{"formula": "loss of SiH3 from SnH3(SiH3) to give SnH3 in the gas phase", "xc": "r2SCAN-D4//ωB97X-D3(BJ)", "remark": "not checked against measurements", "bond strength (BDE, 0 K) [eV]": 2.64}
{"formula": "freestanding (011)-oriented HfO2 thin film 8 cation layers thick, cut from the ferroelectric orthorhombic Pca2_1 phase", "case": "[001] polar axis, 1 N per 37 Å² cell replacing O on the positive side, each paired with one H⁺ added to the negative side", "xc": "LDA on r2SCAN+rVV10 geometries", "remark": "not checked against measurements", "surface energy per unit area (mean of both faces, relative to the crystal and free NH3 and H2O at 0 K) [J/m2]": 2.02, "formation energy relative to bulk monoclinic P21/c and gas-phase NH3 and H2O at 0 K [meV per cation]": 634.8, "polymorph energy of the bulk from which the slab was cut, measured from the monoclinic (P21/c) bulk [meV per cation]": 48.6}
{"formula": "a-Ga-Zn-O (cation ratio Ga:Zn = 1:2)", "case": "O atom (bonded to 3 Zn; 2.55 Å from the defect) at an O vacancy (charge 0; the missing O was bonded to 1 Ga and 3 Zn; nearest metals Zn at 1.5 Å, Ga at 1.7 Å, Zn at 2.0 Å, Zn at 3.1 Å and Zn at 3.2 Å)", "xc": "r²SCAN", "remark": "such values missed their lab check; a learned potential made the glass", "¹⁷O quadrupolar coupling constant C_Q [MHz]": 5.12, "η_Q": 0.42}
{"formula": "cobalt metal", "sg": "P63/mmc", "case": "(0001) cleavage with Sb replacing Co atoms at the fracture plane, antimony sheet concentration 4.78/nm², equivalent to 1 in every 4 primitive planar cells, neutral supercell, split at an interlayer distance of 1.98 Å", "xc": "PBEsol", "traction at a rigid opening displacement of 0.25 Å [GPa]": 24.0, "traction at a rigid opening displacement of 0.45 Å [GPa]": 29.3, "traction at a rigid opening displacement of 0.49 Å [GPa]": 29.3, "traction at a rigid opening displacement of 0.65 Å [GPa]": 28.2, "traction at a rigid opening displacement of 0.9 Å [GPa]": 23.7, "traction at a rigid opening displacement of 1.4 Å [GPa]": 13.4}
{"formula": "a-Ta2O5 slab with 4.7 surface OH per nm²", "case": "reaction O-H* + Ru(EtCp)2 → O-Ru(EtCp)* + EtCpH (Ru(EtCp)2 = bis(ethylcyclopentadienyl)ruthenium) at a full inhibitor layer of acetylacetone (enol) (bound by Hacac + OH* → C5H7O2* + H2O; 3.1 per nm²), lateral cell area 1.27 nm², under 10 Pa of gas", "xc": "transition-state theory on optB88-vdW//r2SCAN+rVV10", "remark": "not checked against measurements; crowded by its periodic images; no saddle was found; one patch of a glass that a learned potential made; the products lie above the transition state; the slab has a lower form; with estimated vibrations", "log10 of the net rate per site in s⁻¹ at 150 °C, for this reaction in the absence of competing ones": -10.3, "log10 of the net rate per site in s⁻¹ at 250 °C, for this reaction in the absence of competing ones": -8.7, "log10 of the net rate per site in s⁻¹ at 350 °C, for this reaction in the absence of competing ones": -7.6}
{"formula": "clean Cu(111)", "case": "ordered monolayer of the carboxylic acid C5H10O2 (R-COOH → RCOO* + ½ H2, R = butyl), areal density 4.55 nm⁻², 1-molecule supercell", "xc": "BEEF-vdW on rev-vdW-DF2 geometries", "remark": "this kind of calculation missed its lab check; such changes were mostly too negative", "work function shift relative to the uncoated surface [eV]": -0.91}
{"formula": "amorphous 1:2:1 indium-gallium-zinc oxide", "case": "Ga atom (neighbours O at 1.86, 1.97 and 1.99 Å; nearest metal Zn at 3.16 Å; 1.67 Å from the defect) with the most spin in its sphere at an O vacancy (charge +1; the missing O was bonded to 3 Ga; nearest metals Ga at 1.7 Å, Ga at 2.7 Å, Ga at 3.2 Å, Zn at 3.3 Å and Zn at 3.4 Å)", "xc": "HSE06 on r2SCAN geometries", "remark": "not checked against measurements; a learned potential made the glass; this method's Ga and In couplings were 30 to 70% too small in two measured radicals; the isotropic part lacks core polarization; this form is never the stable one in HSE06", "⁶⁹Ga isotropic hyperfine coupling constant [MHz]": 4026, "smallest-magnitude principal component of the ⁶⁹Ga HFC tensor [MHz]": 3954, "principal ⁶⁹Ga HFCC (middle in magnitude) [MHz]": 3955, "largest-magnitude ⁶⁹Ga A-tensor principal component [MHz]": 4170}
{"formula": "Al2O3(0001) (α phase, clean surface)", "case": "C atom (bonded to 3 H and Pt; one of 3 alike) of intact adsorbed Pt(MeCp)Me3, coverage = 0.73/nm2", "xc": "HSE06 ΔSCF on r2SCAN+rVV10 geometries", "remark": "not checked against measurements", "core-level C 1s binding-energy shift (relative to C bonded to 3 H and Pt in gaseous Pt(MeCp)Me3) [eV]": 0.15}
{"formula": "C at the asymmetric Σ75 52.2° GB with planes (3 -4 0)/(2 -11 10) in face-centred cubic Rh", "case": "lowest-energy decoration found, 1.85 solute atoms per nm²", "xc": "r2SCAN + Landauer transport", "remark": "this method missed its lab check on pure metals' clean boundaries", "increase in resistance-area product over the clean boundary [fΩ m²]": 0.031, "RA [fΩ m²]": 0.445, "electron reflection coefficient R (mean), (3 -4 0) side incidence [%]": 51.1, "electron reflection coefficient R (mean), (2 -11 10) side incidence [%]": 50.6, "area-normalized Landauer conductance [×10¹⁵ S/m²]": 1.144}
{"formula": "amorphous In-Ga-Zn oxide (In:Ga:Zn = 2:1:2)", "case": "O atom (bonded to 3 In and 1 Zn; 2.69 Å from the defect) at an O vacancy holding one H (charge -1; as H on metal; the missing O was bonded to 1 In, 1 Ga and 1 Zn; nearest metals Ga at 1.9 Å, Zn at 1.9 Å, In at 2.2 Å, In at 3.5 Å and Ga at 3.5 Å)", "xc": "HSE06 on r2SCAN geometries", "remark": "such values missed their lab check; a learned potential made the glass; it may ionize in a larger cell; metals trap two of the electrons, and in HSE06 such forms are almost never as stable as charge +1", "¹⁷O quadrupolar coupling constant C_Q [MHz]": 1.74}
{"formula": "Gd in place of Hf at the 180° domain wall on (100) in polar orthorhombic (Pca21) Hf0.5Zr0.5O2", "case": "with the tetragonal pattern reversed and the polar layers in register, cations ordered in planes that alternate along c, charge -1, defect at (0, 0, 0) of the non-polar parent's cell, one defect per 51 Å² of wall, wall moving with oxygen crossing the cation plane", "xc": "PBEsol on r2SCAN+rVV10 geometries", "remark": "not checked against measurements; uncorrected for its images' field, which can attract the wall", "easier-direction activation barrier for a domain-wall step across the defect [eV]": 0.014, "energy barrier for the DW to step through the point defect, hard direction of motion [eV]": 0.188, "overall DW propagation barrier across the defect site (easier direction) [eV]": 0.304, "overall energy barrier for the domain wall to pass the defect, harder direction [eV]": 0.309}
{"formula": "bare TiC(100)", "case": "reaction BuSH → C4H9S* + H* (by C-H scission; BuSH = butanethiol), 1.21 nm² cell", "xc": "r2SCAN+rVV10", "d_TS(C–H) of the bond cleaved in the reaction [Å]": 1.57, "lower bound on the imaginary frequency along the reaction coordinate at the transition state [cm-1]": 865}